Calculated properties

With r²SCAN+rVV10, we obtain for Rb2FeScO4 (Pc, #7) a density of 3.88 g/cc, an energy relative to the most stable decomposition products of 66 meV/atom and a crystal binding energy relative to isolated atoms of 5.12 eV/atom.

Calculations on Zn(NO3)2·2H2O (P21/c, #14) with r²SCAN+rVV10 yield a density of 2.70 g/cc and a crystal binding energy relative to isolated atoms of 3.73 eV/atom.

Calculations on UHfTa2C4 (R-3m, #166) (without spin polarization) with DFT-r2SCAN yield a density of 14.05 g/cc, a crystal binding energy relative to isolated atoms of 8.03 eV/atom and a DOS at EF of 0.479 per eV per atom.

Calculations on K3Nb3O6(BO3)2 (P31m) with DFT-r2SCAN yield a density of 3.82 g/cc, an energy relative to the most stable decomposition products of -12 meV/atom and a crystal binding energy relative to isolated atoms of 6.16 eV/atom.

With r²SCAN+rVV10, we obtain for RbAuO (Pnma, #62) a density of 6.42 g/cc and a crystal binding energy relative to isolated atoms of 3.36 eV/atom.

With DFT-r2SCAN, we obtain for Sr2Fe3As4 (Ccce, #68) a density of 5.57 g/cc, a crystal binding energy relative to isolated atoms of 3.88 eV/atom and a DOS at EF of 0.217 per eV per atom.

Calculations on Y5Co4C8Cl2 (Amm2, #38) with DFT-PBE yield a density of 4.79 g/cc, an energy relative to the most stable decomposition products of 13 meV/atom, a crystal binding energy relative to isolated atoms of 6.26 eV/atom and a DOS at EF of 0.41 per eV per atom.

Calculations on hexagonal ZrO with DFT-r2SCAN yield a density of 6.92 g/cc, an energy relative to the most stable decomposition products of -42 meV/atom, a crystal binding energy relative to isolated atoms of 7.17 eV/atom and a DOS at EF of 0.02 per eV per atom.

Calculations on FeOsF6 (P-1, #2) with r²SCAN+U yield a density of 5.73 g/cc.

Calculations on AcPdSb (F-43m) with DFT-r2SCAN yield a density of 8.73 g/cc, an energy relative to the most stable decomposition products of 98 meV/atom and a crystal binding energy relative to isolated atoms of 4.55 eV/atom.

Calculations on Li2MgO2 (Fdd2, #43) with DFT-r2SCAN yield a density of 2.36 g/cc, an energy relative to the most stable decomposition products of 114 meV/atom and a crystal binding energy relative to isolated atoms of 4.37 eV/atom.

Calculations on PrBi2 (Cmce, #64) with DFT-r2SCAN yield a density of 9.47 g/cc, an energy relative to the most stable decomposition products of 29 meV/atom and a DOS at EF of 0.28 per eV per atom.